Relaxed structures from a DFT study of Al on Ga's site next to Zn on Ga's site in Ga2O3 (C2/m); on the Ga site with 4 O at a mean 1.84 Å and the Ga site with 6 O at a mean 2.00 Å

They can include metastable forms, forms that only their symmetry keeps from distorting, and reference structures, such as a clean host or a free molecule. Many lattices were held, and may come from another functional. Learned potentials proposed many of the starting structures, and made any amorphous part.

A supercell with the defect (1 Al, 66 Ga, 102 O and 1 Zn atoms, net moment 1 μB), relaxed in HSE06:
170
Lattice="-3.3507 -4.5598 -11.2842 -1.3888 -12.1593 5.641 -10.8679 6.0797 -5.6454" pbc="T T T"
Ga -13.523 1.519 -15.266
O -13.064 -4.558 -13.505
O -13.063 -1.519 -13.495
O -13.067 1.52 -13.491
Ga -10.174 -0.012 -12.951
Ga -10.177 -3.041 -12.949
O -9.188 -4.558 -12.657
O -9.183 -1.523 -12.66
Ga -13.399 -6.081 -12.348
Ga -13.397 -3.046 -12.335
Ga -13.402 -0.002 -12.331
O -11.52 -6.084 -11.687
O -11.512 0.003 -11.652
O -5.395 -4.566 -11.637
O -11.511 -3.041 -11.649
O -13.584 -7.617 -10.941
O -7.453 -6.087 -10.902
O -13.572 -4.552 -10.942
O -7.439 -3.036 -10.921
O -13.565 -1.516 -10.924
Ga -11.696 -7.579 -10.253
Ga -11.674 -10.631 -10.243
Ga -5.559 -6.083 -10.235
Ga -11.679 -4.572 -10.227
Ga -5.557 -3.042 -10.231
Ga -11.677 -1.528 -10.234
Ga -11.678 1.52 -10.24
O -9.788 -7.605 -9.883
O -3.641 -6.081 -9.92
O -9.756 -4.566 -9.902
O -9.762 -1.522 -9.915
O -9.756 1.522 -9.928
Ga -8.777 -9.108 -9.601
Ga -8.791 -6.093 -9.591
Ga -8.775 -3.044 -9.618
Ga -8.776 -0.004 -9.626
O -12.046 -6.089 -9.152
O -12.023 -12.149 -9.084
O -12.006 -9.104 -9.067
O -5.89 -7.605 -9.08
O -5.908 -4.569 -9.074
O -12.019 -3.039 -9.077
O -5.891 -1.516 -9.083
O -12.015 0.005 -9.083
O -11.986 3.054 -9.092
O -8.281 -3.04 -7.855
O -8.317 0.004 -7.854
O -8.323 -12.144 -7.849
O -8.38 -9.045 -7.805
O -8.372 -6.174 -7.803
Ga -5.425 -10.642 -7.309
Ga -11.61 -9.164 -7.298
Ga -5.423 -7.603 -7.31
Zn -11.636 -6.027 -7.312
Ga -5.45 -4.567 -7.302
Ga -11.54 -3.048 -7.299
Ga -5.443 -1.519 -7.307
Ga -11.562 0.001 -7.307
Ga -11.566 3.041 -7.308
O -4.445 -12.163 -7.022
O -10.578 -10.647 -7.012
O -4.442 -9.121 -7.02
O -4.448 -6.079 -7.014
O -10.524 -4.508 -6.981
O -4.471 -3.048 -7.013
O -10.566 -1.508 -7.022
O -10.576 1.524 -7.023
O -10.57 4.558 -7.037
O -10.517 -7.661 -6.845
Ga -8.66 -13.673 -6.692
Ga -8.661 -10.625 -6.692
Ga -8.676 -4.573 -6.709
Ga -2.567 -3.042 -6.685
Ga -8.66 -1.526 -6.697
Ga -8.666 1.521 -6.699
Al -8.57 -7.605 -6.617
O -6.775 -13.675 -6.01
O -6.772 -10.63 -6.016
O -12.925 -9.124 -6.014
O -6.779 -7.609 -6.029
O -6.794 -4.581 -6.009
O -6.776 -1.514 -6.007
O -6.779 1.532 -6.016
O -12.985 -6.089 -5.934
O -8.825 -12.146 -5.283
O -8.799 -9.077 -5.293
O -8.806 -6.156 -5.292
O -2.704 -4.562 -5.272
O -8.819 -3.032 -5.271
O -2.747 -1.553 -5.268
O -8.829 0.008 -5.287
O -8.831 3.046 -5.289
Ga -6.934 -12.16 -4.601
Ga -6.913 -9.127 -4.589
Ga -13.118 -7.578 -4.616
Ga -6.931 -6.078 -4.588
Ga -6.957 -3.04 -4.594
Ga -6.947 0.005 -4.601
Ga -6.943 3.046 -4.599
O -11.12 -7.61 -4.472
O -5.036 -15.203 -4.265
O -5.024 -12.158 -4.276
O -5.012 -9.123 -4.275
O -5.025 -6.082 -4.272
O -11.16 -4.57 -4.266
O -5.05 -3.051 -4.261
O -11.159 -1.52 -4.279
O -5.04 0.008 -4.265
O -11.156 1.521 -4.28
Ga -4.04 -13.681 -3.982
Ga -4.021 -10.646 -3.982
Ga -10.146 -9.129 -4.006
Ga -4.031 -7.6 -3.978
Ga -10.157 -6.077 -4.017
Ga -4.043 -4.56 -3.975
Ga -10.176 -3.044 -3.995
Ga -4.075 -1.523 -3.969
Ga -10.169 -0.001 -3.992
Ga -10.169 3.04 -3.985
O -7.279 -10.639 -3.441
O -7.257 -7.605 -3.439
O -7.295 -4.567 -3.434
O -7.277 -1.515 -3.442
O -7.285 1.528 -3.44
O -3.606 -13.688 -2.202
O -3.591 -10.641 -2.204
O -9.728 -9.107 -2.229
O -3.588 -7.595 -2.204
O -9.737 -6.094 -2.233
O -3.586 -4.555 -2.2
O -9.719 -3.048 -2.22
O -3.601 -1.521 -2.197
O -3.586 1.523 -2.202
Ga -6.819 -10.638 -1.664
Ga -6.815 -7.599 -1.662
Ga -6.83 -4.559 -1.66
Ga -6.821 -1.518 -1.672
O -5.841 -12.161 -1.371
O -5.835 -9.119 -1.373
O -5.838 -6.075 -1.367
O -11.973 -4.563 -1.366
O -5.843 -3.043 -1.362
Ga -10.064 -4.56 -1.061
Ga -3.928 -12.159 -1.043
Ga -3.919 -9.123 -1.046
Ga -10.053 -7.597 -1.049
Ga -3.926 -6.079 -1.044
Ga -3.934 -3.038 -1.035
Ga -3.932 0.003 -1.04
O -2.036 -9.116 -0.367
O -8.164 -7.592 -0.372
O -2.036 -6.074 -0.365
O -8.173 -4.568 -0.365
O -2.038 -3.037 -0.367
O -4.115 -10.616 0.37
O -4.091 -7.591 0.363
O -10.218 -6.078 0.36
O -4.094 -4.556 0.377
Ga -2.213 -10.659 1.04
Ga -2.202 -7.609 1.042
Ga -2.198 -4.564 1.044
O -6.426 -9.107 1.378
O -6.413 -6.067 1.387
Ga -5.441 -10.63 1.667
Ga -5.428 -7.593 1.659
O -2.542 -12.173 2.234
O -2.54 -9.128 2.201
O -2.548 -6.08 2.205
Ga -2.09 -12.161 3.999
Ga -2.085 -9.122 3.974
